formula; space group; case; functional; energy relative to the unstrained cell [meV/atom]; mean in-plane stress, positive in tension [GPa]
hexagonal GaP; -; +1.5% biaxial strain parallel to (11-20), zero out-of-plane strain; GFN1-xTB (tight binding); 5.128; 2.342
tetragonal YTaAs (yttrium tantalum arsenide); I4/mmm; +0.75% biaxial strain parallel to (001); PET-OMAD-S (machine-learned potential); 1.614; 1.683